Simulation summary

compound & symmetry & method & result \\
\hline
Li2CdCoF6 & R3 & r2SCAN+U & electron eff. mass (ab plane) 0.58 mₑ; effective electron mass in the c direction 0.57 mₑ \\
Na2Cm2Ti3O10 & No. 139 & DFT (r2SCAN) & splitting between the top valence band and the next same-spin band 0.00 eV \\